Q: What does DFT (r2SCAN) give for GaO (gallium(II) oxide) [Imm2, no. 44]?
A: The hole effective mass along b is 0.24 m0, the effective mass of holes in the c direction is 1.0 m0 and the effective hole mass parallel to a is 7.9 m0.

Q: What does r2SCAN+rVV10 give for YAgP2S6 [P-31c, no. 163]?
A: The energy separation between the two highest valence bands is 0.00 eV.

Q: What does DFT (r2SCAN) give for NH6AsO4 [I-42d]?
A: The As 4p electron count per atom (filled states) is 1.2, the occupied As 4p band centre relative to the VBM is -4.10 eV, the O 2p electron count per atom (filled states) is 5.0 and the occupied O 2p band centre relative to the VBM is -1.87 eV.

Task: estimate the DFT (r2SCAN) result for Ca2Co2Ge2C [C2/m, no. 12].
Answer: elastic modulus c46 9.2 GPa